Calculated properties

r2SCAN run on Ga2TcCl6 (Fm-3m) finished: largest atomic moment = 2.02 μB, magnetisation = 0.00 T, lead of parallel spins over the best other order = -15 meV per magnetic atom
spin-polarised G0W0@r2SCAN (with r2SCAN+U's spin-orbit coupling added) run on double perovskite Ba₂NiMoO₆, start: r²SCAN finished: band gap by G0W0 from r2SCAN with spin-orbit coupling = 2.97 eV, splitting of the conduction edge between the spins by G0W0 from r2SCAN with spin-orbit coupling = 0.00 eV, margin from the conduction edge up to the lowest empty d level by G0W0 from r2SCAN with spin-orbit coupling = 0.00 eV
r2SCAN run on Li4Ca2MgGe2N6 (C2/m) finished: volume = 11.2 Å³ per atom
r2SCAN run on zinc silicon diphosphide (ZnSiP₂) (P4̄m2, tetragonal) finished: net magnetic moment = 0.00 μB per atom